{"compound": "Ti6ZnSb", "space_group": "P-6m2", "method": "r²SCAN", "ΔHf [eV per atom]": -0.26}
{"compound": "Sm3AgN", "space_group": "Imma", "method": "r²SCAN", "ΔHf [eV per atom]": -0.83}
{"compound": "cubic AsCu7La8O24", "space_group": "Pm-3m", "method": "r2SCAN+U", "ΔHf [eV per atom]": -2.34}
{"compound": "HgZn2S3", "space_group": "Fdd2", "method": "r2SCAN+rVV10", "ΔHf [eV per atom]": -0.71}
{"compound": "orthorhombic Co2NiSi2", "space_group": "Pmma", "method": "r²SCAN", "ΔHf [eV per atom]": -0.35}
{"compound": "Mo3B2", "space_group": "P4/mbm", "method": "r²SCAN", "ΔHf [eV per atom]": -0.40}
{"compound": "tetragonal AgBa8N8O16Ta7", "space_group": "P4mm", "method": "r²SCAN", "ΔHf [eV per atom]": -2.33}
{"compound": "tetragonal CoFe8O16Zn3", "space_group": "P-4m2", "method": "HSE06", "ΔHf [eV per atom]": -1.70}
{"compound": "GdI3", "space_group": "C2/m", "method": "r2SCAN+rVV10", "ΔHf [eV per atom]": -1.59, "expt.": "GdI3 (hexagonal, R-3): formation enthalpy = -618 kJ/mol"}
{"compound": "monoclinic Er2Ga3Pd", "space_group": "Cm", "method": "r²SCAN", "ΔHf [eV per atom]": -0.84}
{"compound": "Ba3Ga3TaSi2O14", "space_group": "P321", "method": "r²SCAN", "ΔHf [eV per atom]": -2.91}
{"compound": "monoclinic Ac5O12Pd2", "space_group": "C2/m", "method": "r²SCAN", "ΔHf [eV per atom]": -2.60}
{"compound": "orthorhombic Au3Ca2La", "space_group": "Cmmm", "method": "r²SCAN", "ΔHf [eV per atom]": -0.84}
{"compound": "α-N4Si3", "space_group": "P31c", "method": "SCAN", "ΔHf [eV per atom]": -1.29, "expt.": "formation enthalpy = -828.9 kJ/mol, or -1.227 eV/atom (α)"}
{"compound": "Na2FeAlSi4O12", "space_group": "C2", "method": "r2SCAN+U", "ΔHf [eV per atom]": -2.88}
{"compound": "Ca3Fe3N5", "space_group": "P-1", "method": "r²SCAN", "ΔHf [eV per atom]": -0.73}
{"compound": "Ti3Ta2C4", "space_group": "C2/m", "method": "GGA-PBEsol", "ΔHf [eV per atom]": -0.87}
{"compound": "trigonal ordered Ba1.5Sr0.5SnO3", "space_group": "P-3m1", "method": "r²SCAN", "ΔHf [eV per atom]": -2.47}
{"compound": "rhombohedral CaK2O6Se2", "space_group": "R-3", "method": "r2SCAN+rVV10", "ΔHf [eV per atom]": -1.85}
{"compound": "hexagonal C3SnTi4", "space_group": "P63/mmc", "method": "r2SCAN+rVV10", "ΔHf [eV per atom]": -0.95}
{"compound": "cubic Cu5Mg", "space_group": "F-43m", "method": "r²SCAN", "ΔHf [eV per atom]": 0.00}
{"compound": "monoclinic ordered AgIn0.5Ga0.5TeSe", "space_group": "C2", "method": "r2SCAN+rVV10", "ΔHf [eV per atom]": -0.40}
{"compound": "rhombohedral ordered In0.5Ga0.5O", "space_group": "R-3m", "method": "r2SCAN+rVV10", "ΔHf [eV per atom]": -1.70}
{"compound": "orthorhombic AsN3Zn2", "space_group": "Cmc21", "method": "r²SCAN", "ΔHf [eV per atom]": -0.10}